1. monoclinic hafnia, Ni atom occupying a Hf lattice site, under the most favourable growth conditions for the dopant, Δμ_Ni = -1.31 eV and Δμ_Hf = -9.21 eV relative to the elemental phases: r²SCAN with HSE06 band edges (remark: not checked against measurements) formation energy in the +2 charge state with the Fermi level at the valence band maximum 1.51 eV, formation energy in the +1 charge state with the Fermi level at the valence band maximum 2.60 eV, formation energy in the 0 charge state with the Fermi level at the valence band maximum 2.94 eV, formation energy in the -1 charge state with the Fermi level at the valence band maximum 4.36 eV, formation energy in the -2 charge state with the Fermi level at the valence band maximum 6.19 eV, formation energy in the -3 charge state with the Fermi level at the valence band maximum 11.26 eV
2. solid Ru(C5H4I)(C5H5) (C5H4I has SMILES Ic1cc[cH-]c1), molecular crystal, space group Pc, 4 formula units per primitive cell, hypothetical packing copied from the Fe analogue: rev-vdW-DF2 (remark: this method missed its lab check on differences between like compounds; this functional's sublimation energies depend on the pseudopotentials) sublimation energy at 0 K without ZPE 99.3 kJ mol⁻¹, heat of sublimation at 298 K (approximated as static energy − 2RT) 94.3 kJ mol⁻¹, energy required to separate the crystal into isolated molecules frozen at their crystal geometry 100.4 kJ mol⁻¹, energy of the gas-phase optimised molecule relative to the isolated molecule in its crystal conformation -1.1 kJ mol⁻¹
3. reaction CH* → C* + H* on Ni/Si-terminated NiSi(111) precovered with 7.8 Si per nm², slab cell with a surface area of 1.16 nm²: harmonic transition-state theory on RPBE//rev-vdW-DF2 (remark: the surface itself rearranges) log10(kf/s⁻¹) at 200 °C -7.8, log10(kf/s⁻¹) at 300 °C -4.1, log10(kf/s⁻¹) at 400 °C -1.5, base-10 logarithm of the per-site reverse rate constant in s⁻¹ at 300 °C and unit coverages 0.5
4. GeH4 adsorbed on Cl-terminated Si(100)-(2×1) with one Cl per dimer atom, intact molecule, surface coverage 0.85 nm^-2: RPBE-D3//r²SCAN+rVV10 (remark: not checked against measurements) electronic adsorption energy ΔE_ads, exothermic negative -0.15 eV
5. PS(g) + e⁻ → P⁻(g) + S(g): PBE0-D3(BJ)//ωB97X-D3(BJ) (remark: not checked against measurements) thermochemical reaction threshold ΔE(0 K) 3.73 eV
6. bare (110) face of InP, reaction Be (adatom) + In (top layer) → Be (top layer) + In (adatom) (incorporation of an adatom), A_cell = 1.47 nm²: r²SCAN+rVV10 (remark: its k-points omit Γ, so the gap may be too wide) highest occupied level of the slab (with Be as an adatom, relative to vacuum) -5.25 eV, lowest unoccupied level of the slab (with Be as an adatom, relative to vacuum) -3.58 eV, highest occupied level of the slab (with Be in the top layer, and the In atom that it displaced as an adatom nearby, relative to vacuum) -5.26 eV, lowest unoccupied level of the slab (with Be in the top layer, and the In atom that it displaced as an adatom nearby, relative to vacuum) -3.59 eV
7. molybdenum phosphide (MoP) (space group P-6m2), unsupported (10-10) film with a thickness of 1.12 nm, made, 8-atomic-layer slab with inequivalent surfaces, ordered H overlayer adsorbed on the P-terminated top at a coverage of 9.7 atoms nm⁻², current in the [0001] direction at 300 K: RPBE on rescaled r²SCAN geometries (remark: not checked against measurements) width-normalized ballistic conductance 7.10 G₀/nm, ballistic Landauer conductance per cross-sectional area G/A 0.488 ×10¹⁵ S/m², ballistic conductance per area normalized to the bulk value 0.663, conductivity relative to bulk at the same constant relaxation time 0.379, ballistic conductance ratio G/G_clean (same crystallographic direction) 0.842
8. amorphous In-Ga-O with In:Ga = 1:1, metal with a share of the trapped electrons at interstitial H (charge -1; with two electrons trapped on metals): LAK on r²SCAN geometries (remark: such values missed their lab check, which had only other elements; a learned potential made the glass; some sites may ionize in a larger cell; some sites aren't minima in HSE06; most sites include a lasting rearrangement of the glass; most sites are probably less stable than at charge +1) site-averaged magnitude of C_Q for ¹¹⁵In (23 sites with In in that position) 308 MHz, minimum magnitude of the ¹¹⁵In quadrupolar coupling constant C_Q over 23 In sites 158 MHz, unsigned quadrupolar coupling C_Q of the ¹¹⁵In nucleus, greatest value among 23 sites where the species is In 449 MHz, 1σ dispersion in the magnitude of C_Q (e²qQ/h) for ¹¹⁵In over 23 indium sites 75 MHz, mean absolute ¹¹⁵In NQCC (C_Q) for the 5 sites with 3 O in the first coordination shell 392 MHz, mean absolute ¹¹⁵In NQCC (C_Q) for the 9 sites with 4 O in the first coordination shell 299 MHz
9. C2H6_ads → 2 CH3_ads on TiSi(210) (Si termination, b < c < a): rev-vdW-DF2 (remark: not checked against measurements) energy of reaction with all species adsorbed separately 0.44 eV
10. O vacancy holding two H in amorphous In-Ga-Zn oxide (In:Ga:Zn = 5:1:6), site-averaged, EF at the CBM, relative to ½O2 and ½H2: DFT (r2SCAN) (remark: a learned potential made the glass; not checked against measurements) charged-state formation energy (q = +2) 1.63 eV
11. reaction 3 Mo(PF3)6(g) + SiH3CH3(g) → Mo3Si(s) + 18 PF3(g) + H2(g) + CH4(g): RPBE//rev-vdW-DF2 (remark: this method missed its lab check, putting depositions too far uphill) ΔE_elec of reaction 3.97 eV, ΔrG at 200 °C, pi = 1 bar for every gas -9.63 eV, ΔrG at 300 °C, pi = 1 bar for every gas -12.19 eV, ΔrG at 400 °C, pi = 1 bar for every gas -14.71 eV
12. clean (100)-oriented TiN surface, reaction [CH3S]* + Ru(tmm)(CO)3 → [CH3S]Ru(tmm)(CO)2* + CO (Ru(tmm)(CO)3 = tricarbonyl(trimethylenemethane)ruthenium) at a full inhibitor layer of methanethiol (bound by MeSH → CH3S* + ½ H2; 6.2 per nm²), surface cell area 1.78 nm², p = 10 Pa: transition-state theory on r²SCAN+rVV10 (remark: not checked against measurements; an unconfirmed saddle; its electronic state is in doubt; with estimated vibrations) base-10 logarithm of the per-site net rate in s⁻¹ at 150 °C, assuming no competing reactions -19.9, base-10 logarithm of the per-site net rate in s⁻¹ at 250 °C, assuming no competing reactions -16.6, base-10 logarithm of the per-site net rate in s⁻¹ at 350 °C, assuming no competing reactions -14.3
13. oxygen-vacancy–hydrogen complex near the interface of an amorphous HfO2 film on amorphous InGa3Zn2O8, within non-crystalline HfO2, 5.8 Å from interface no. 1: DFT (r2SCAN) (remark: one site in one model; a lower structure may be missing; the passivant doesn't stay bonded at the defect; not checked against measurements) binding energy of H relative to a free H atom (positive if bound), Fermi level at the VBM of amorphous InGa3Zn2O8 4.85 eV, binding energy of H relative to a free H atom (positive if bound), Fermi level at midgap of amorphous InGa3Zn2O8 3.99 eV, dissociation energy for release of a free H atom, EF = E_CBM of a-InGa3Zn2O8 3.14 eV
14. electron-impact ion-pair formation from gas-phase TeS2 giving TeS⁺ and S⁻: CCSD(T)//ωB97X-D3(BJ) (remark: not checked against measurements; spin-contaminated) thermochemical reaction threshold ΔE(0 K) 9.06 eV
15. SiClI3(ads) → SiClI2(ads) + I(ads) on Si-terminated TaSi2(10-12): optB88-vdW//rev-vdW-DF2 (remark: the same calculation in rev-vdW-DF2 missed its lab check) energy barrier for the surface reaction from the adsorbed initial state 0.09 eV, transition-state energy referenced to the vapor-phase reactant -0.69 eV
16. the aqueous cleavage of the Si-N bond of Si(NH2)2(OH)-NH2 (a cluster model of silicon nitride) by HF with H3O⁺, 3 further explicit waters, etchant at 1 mol/L, its parts already together, an alternative to the lowest path found, associative path: DLPNO-CCSD(T)/CBS//B3LYP-D4 plus ωB97M-V/SMD solvation (remark: this method missed its lab check; ωB97M-V's Si-N barriers are far below those from measured etch rates) largest free energy barrier at 25 °C measured from the reactants or any preceding minimum 64.0 kJ mol⁻¹
17. ZB GaN:Ca (Ca on 12.5% of cation sites, compensating V_N on 4.17% of N sites), zero pressure, one Ga42Ca6N46 SQS: r²SCAN+rVV10 (remark: not checked against measurements) ΔE vs. wurtzite (B4) 40.1 meV per formula unit
18. missing oxygen atom in amorphous Ga-Zn oxide with an Ga-to-Zn atomic ratio of 1:1, number of atoms: 162, sample index: 1: r²SCAN + transition-state theory (remark: a learned potential made the glass; not checked against measurements) Ea of defect diffusion in charge state +2, 100–400 °C 1.80 eV, log₁₀(D₀ / cm² s⁻¹) for charge state +2, 100–400 °C -0.3
19. non-crystalline In–Ga–Zn oxide with [In]:[Ga]:[Zn] = 10:1:1, In atom (bonded to 6 O at 2.17 to 2.28 Å), quenched sample no. 2, free of defects: DFT (r2SCAN) (remark: such values missed their lab check, which had only other elements; a learned potential made the glass) QCC C_Q for In-115 -140 MHz, quadrupolar asymmetry parameter ηQ 0.68
20. GaN(10-10) with NH2 on every surface Ga and H on every surface N, one per atom, reaction N-H* + Hf(NMe2)4 → N-Hf(NMe2)3* + HNMe2 (first ligand exchange), in-plane supercell area 0.99 nm²: transition-state theory on r²SCAN+rVV10 (remark: this method missed its lab check on barriers) log10 k (s⁻¹) for barrier crossing from the adsorbed state, 100 °C 4.7, log10 k (s⁻¹) for barrier crossing from the adsorbed state, 200 °C 6.2, log10 k (s⁻¹) for barrier crossing from the adsorbed state, 300 °C 7.2, log10 k (s⁻¹) for barrier crossing from the adsorbed state, 400 °C 7.9
21. bond scission in Mo(H2O)N* to give MoN* and H2O* on a β-Mo2N(001) slab terminated by Mo and N atoms: harmonic transition-state theory on RPBE//rev-vdW-DF2 log10(kf/s⁻¹) at 200 °C 6.5, log10(kf/s⁻¹) at 300 °C 7.6, log10(kf/s⁻¹) at 400 °C 8.4, base-10 logarithm of the per-site reverse rate constant in s⁻¹ at 300 °C and unit coverages 11.3
22. amorphous SiN:H containing 20 at.% hydrogen (modeled as Si44N62H26), one CO2 molecule, solute at rest in its lowest-energy site in one amorphous cell, centred 2.11 Å from the nearest atom of the solute-free host, minimum solute–host separation r(O–H) = 2.07 Å: r²SCAN+rVV10 (remark: the glass is a bond-switching model; for the intact gas, which may also react with the glass) highest harmonic vibrational wavenumber of the guest in the rigid glass 2400 cm-1, 2nd largest harmonic wavenumber of the guest species with the host immobilized 1350 cm-1, ω_harm of the guest (3rd highest mode, fixed host) 590 cm-1, harmonic vibrational frequency of the guest's 4th highest mode with the glass atoms frozen 550 cm-1, harmonic vibrational frequency of the guest's 5th highest mode with the glass atoms frozen 200 cm-1, harmonic vibrational frequency of the guest's 6th highest mode with the glass atoms frozen 170 cm-1
23. the gas-phase dissociative electron attachment e⁻ + TiCl4(NCMe) → TiCl3(NCMe) + Cl⁻, NCMe: acetonitrile: B2GP-PLYP-D3(BJ)//ωB97X-D3(BJ) (remark: not checked against measurements) thermochemical reaction threshold ΔE(0 K) -0.19 eV
24. wz-AlN with a cation-site Sc concentration of 25%, (0001) film, in-plane biaxial strain -1%, a single quasi-random Al36Sc12N48 configuration: DFT (r2SCAN) (remark: not checked against measurements) ε11^S (static, ⊥ c) 8.95, ε∥(0) for E ∥ c at fixed strain 11.44
25. dissociation of adsorbed CH2CHCH2 into adsorbed CH2CCH2 and H on Mo(321): harmonic transition-state theory on RPBE//rev-vdW-DF2 log10(kf/s⁻¹) at 200 °C 1.2, log10(kf/s⁻¹) at 300 °C 3.2, log10(kf/s⁻¹) at 400 °C 4.7, base-10 logarithm of the per-site reverse rate constant in s⁻¹ at 300 °C and unit coverages 4.1
26. H3PO4-induced Si–O bond scission in Si(CH3)2(OH)–OH (low-k OSG cluster model) in water, microsolvated by 3 additional H2O, c(etchant) = 1 mol/L, direct path without an adduct: PBE0-D3(BJ)/SMD//B3LYP-D4 (remark: this method missed its lab check) largest free energy barrier at 25 °C measured from the reactants or any preceding minimum 89.8 kJ mol⁻¹, per-bond log10 TST rate (rate in s⁻¹) for 1 M etchant at T = 25 °C -2.9
27. O-covered Ir(111) (0.25 ML, fcc sites, 2×2), C atom (bonded to 2 H and 2 C; 2.5 Å above the adsorbate-free surface's top heavy atom) of intact adsorbed Ru(EtCp)2, coverage 0.98 × 10¹⁴ cm⁻²: RPBE ΔSCF on r²SCAN+rVV10 geometries (remark: its lab check passed, but had no case like this; partly dissociated, with a bond stretched by over 18%; the hole is probably overscreened in this small cell) C 1s core-level binding energy relative to EF (calibrated against one experimental peak) 284.83 eV
28. amorphous Ga-Zn-O with Ga:Zn = 5:1, Ga atom (neighbours O at 1.85, 1.85 and 1.91 Å; H at 1.55 Å; nearest metal Ga at 2.73 Å; 1.55 Å from the defect) at interstitial H (charge -1; as H on metal; nearest metals Ga at 1.5 Å, Ga at 2.0 Å, Ga at 3.2 Å, Zn at 3.3 Å and Ga at 3.6 Å): DFT (r2SCAN) (remark: not checked against measurements; a learned potential made the glass; usually not the lowest form at this charge; includes a lasting rearrangement of the glass; without the cell's charged background, about 0.2 eV higher per unit of positive charge; with the core hole its sign may differ) initial-state Ga 1s core-level shift (CLS) from the mean Ga binding energy in the defect-free film 0.12 eV, Ga 1s BE shift (initial state only, same atom, defective minus pristine) -0.16 eV
29. alpha-germanium monotelluride, Ru atom occupying a Ge lattice site, under the most favourable growth conditions for the dopant, Δμ_Ru = -1.07 eV and Δμ_Ge = 0 eV relative to the elemental phases: r²SCAN+rVV10 with HSE06 band edges (remark: the defect may not keep this charge in a larger cell; not checked against measurements) formation energy in the +3 charge state with the Fermi level at the valence band maximum 2.92 eV, formation energy in the +2 charge state with the Fermi level at the valence band maximum 2.44 eV, formation energy in the +1 charge state with the Fermi level at the valence band maximum 2.15 eV
30. BaAl2Si2 (space group Cmcm), r2SCAN-relaxed structure, a < c < b: HSE06 + Boltzmann transport with a constant relaxation time (remark: the same calculation in r2SCAN missed its lab check on Hall coefficients for a constant mean free path) ordinary RH (B ∥ a, B → 0, 295 K) 15.4 ×10⁻¹⁰ m³/C, ordinary Hall coefficient R0 at 295 K in a weak field parallel to b (negative for electron-like carriers) -23.2 ×10⁻¹⁰ m³/C, weak-field ordinary Hall constant at 295 K for a c-axis field (positive if hole-like) 1.51 ×10⁻¹⁰ m³/C, 295 K ordinary Hall coeff. (low field, avg. over directions, − for electrons, + for holes) -2.10 ×10⁻¹⁰ m³/C
31. hydroxylated rutile SnO2(110), with 4.7 terminal OH and 4.7 bridging OH per nm², after adsorbing 6.2 HCl per nm², removal of one surface atom as SnCl4(g), 1.29 nm² slab cell: RPBE//r²SCAN+rVV10 (remark: not checked against measurements; an upper bound; sensitive to the slab's thickness) lowest removal energy found among the sites, with any ligands supplied by the surface 1.70 eV
32. bare amorphous InGaZnO4, C atom (bonded to 3 H and N; one of 4 alike) of intact adsorbed SiMe2(NMe2)2, coverage 0.86 per nm²: HSE06 ΔSCF on r²SCAN+rVV10 geometries (remark: not checked against measurements; one small patch, and a learned potential made the glass) C 1s photoemission peak shift on the binding-energy scale, taking C coordinated to 3 H and one N in vapor-phase SiMe2(NMe2)2 as zero 1.01 eV